* NiNa₂KO₂ in I4/mmm, #139: r²SCAN-L mean atomic volume 16.1 Å^3/atom
* AlAuNiHf in P3̄m1, #164: MACE-MPA-0 (machine-learned potential) mean atomic volume 16.4 Å^3/atom
* Ba₂P in Fd3̄m, #227: PET-OMAD-S (machine-learned potential) mean atomic volume 46.8 Å^3/atom
* InCd₅Pd₂ in P3m1, #156: PBEsol mean atomic volume 19.4 Å^3/atom